SeSr₆Te₅ (C2/m), (0 1 0) facet, 20.8 Å film
functional: MACE-MPA-0 (machine-learned potential)
surface energy: 0.57 J/m2

Mg₄Pt₅Y (P4/mmm), (1 1 0) facet, 9.4 Å film
functional: r²SCAN+SOC
remark: doubtful: it includes the strain energy of another functional's geometry
surface energy: 1.10 J/m2

Cl₄Cs₂O₂Ru (I4/mmm), (1 0 1) facet, 11.6 Å film
functional: DFT-HSE06
surface energy: 0.06 J/m2

Pt₅Rh₆Ta (Cmmm), (0 1 0) facet, 5.8 Å film
functional: DFT (LDA)
remark: doubtful: it includes the strain energy of another functional's geometry
surface energy: 2.73 J/m2

MgPb6S7 (C2/m), (100) surface, 12.9 Å film
functional: DFT-r2SCAN
surface energy: 0.24 J/m2

LiO (dilithium peroxide) (Pnma), (0 0 1) facet, 12.3 Å film
functional: HISS
remark: doubtful: it includes the strain energy of another functional's geometry
surface energy: 0.95 J/m2

InSn₃ (P6̄m2), (112̄0) facet, 9.9 Å film
functional: DFT-PBEsol
surface energy: 0.49 J/m2

AsIn₂Pd₃ (Cmc2₁), (1 0 0) facet, 11.6 Å film
functional: DFT-PBEsol
remark: doubtful: the cells may differ in a second way, such as a distortion that only some of them made, so their differences needn't come from the stated change
surface energy: 1.15 J/m2

Ga₄ScTi₂ (I4/mmm), (1 0 1) facet, 16.6 Å film
functional: PET-OMat-S (machine-learned potential)
surface energy: 1.29 J/m2

S₂Sc₅ (C2/c), (0 0 1) facet, 9.3 Å film
functional: DFT-HSE06
remark: doubtful: it includes the strain energy of another functional's geometry
surface energy: 1.31 J/m2

MgScZr₂ (Pmm2), (1 1 0) facet, 5.1 Å film
functional: DFT-r2SCAN
surface energy: 1.30 J/m2

Cl₂Cs (I4/mmm), (1 1 0) facet, 10.0 Å film
functional: MACE-MPA-0 (machine-learned potential)
surface energy: 0.08 J/m2

Ag₃PTe₄ (Pmn2₁), (1 0 0) facet, 8.6 Å film
functional: r²SCAN+SOC
remark: doubtful: it includes the strain energy of another functional's geometry
surface energy: 0.22 J/m2

Al₅Si (P6̄2m), (101̄0) facet, 4.2 Å film
functional: DFT (LDA)
surface energy: 1.11 J/m2

Co₄NiPt₄ (I4/mmm), (1 1 0) facet, 11.2 Å film
functional: vdW-DF-C09
remark: doubtful: it includes the strain energy of another functional's geometry
surface energy: 3.12 J/m2

GeSY (P4/nmm), (1 0 1) facet, 13.7 Å film
functional: DFT-HSE06
remark: doubtful: it includes the strain energy of another functional's geometry
surface energy: 0.79 J/m2

Au₅Cu₂ (C2/c), (0 0 1) facet, 10.8 Å film
functional: DFT-PBEsol
remark: doubtful: the cells may differ in a second way, such as a distortion that only some of them made, so their differences needn't come from the stated change
surface energy: 1.21 J/m2

S₂Sc₃Se (Immm), (0 0 1) facet, 22.2 Å film
functional: DFT-PBEsol
surface energy: 1.33 J/m2

O₄PdRu (Cmmm), (1 0 0) facet, 9.5 Å film
functional: DFT-PBEsol
surface energy: 1.43 J/m2

ClCsF₆ (R3̄m), (112̄0) facet, 5.7 Å film
functional: DFT-PBEsol
surface energy: 0.08 J/m2

CoFe₂Ni₃ (Cmmm), (0 1 0) facet, 10.4 Å film
functional: WC
remark: doubtful: it includes the strain energy of another functional's geometry
surface energy: 2.93 J/m2

Al₂As₄Ga₃Sb (Cm), (0 1 0) facet, 6.1 Å film
functional: DFT-PBEsol
surface energy: 0.73 J/m2

NbRu4CuAl4 (Amm2), (010) surface, 4.2 Å film
functional: DFT-PBEsol
surface energy: 2.35 J/m2

ordered Ga₀.₅Al₀.₅N (Pna2₁), (0 1 0) facet, 9.4 Å film
functional: CHGNet 0.3.0 (machine-learned potential)
surface energy: 1.36 J/m2

Au₈CuGe₂ (C2/m), (0 1 0) facet, 5.3 Å film
functional: DFT-r2SCAN
surface energy: 0.76 J/m2

Al₃GaLa (I4mm), (1 0 0) facet, 6.4 Å film
functional: DFT-HSE06
remark: doubtful: it includes the strain energy of another functional's geometry
surface energy: 0.95 J/m2

CaGa₃Mg (I4̄m2), (1 0 0) facet, 4.2 Å film
functional: AM05
remark: doubtful: it includes the strain energy of another functional's geometry
surface energy: 0.90 J/m2

AlIn₄P₃Sb₂ (I4̄m2), (1 0 0) facet, 8.6 Å film
functional: PET-OMat-S (machine-learned potential)
surface energy: 0.48 J/m2

Ti2V2CN3 (R-3m), (11-20) surface, 4.4 Å film
functional: DFT-r2SCAN
surface energy: 2.94 J/m2

AuCs₃Ge₄ (Pmmn), (1 0 0) facet, 10.7 Å film
functional: r²SCAN+D3(BJ)
remark: doubtful: it includes the strain energy of another functional's geometry
surface energy: 0.39 J/m2

IrPTe (P2₁3), (0 0 1) facet, 6.0 Å film
functional: PET-OMAD-S (machine-learned potential)
surface energy: 1.15 J/m2

Co₃La₃Sb (P6₃/m), (0001) facet, 10.6 Å film
functional: N12
remark: doubtful: it includes the strain energy of another functional's geometry
surface energy: 0.98 J/m2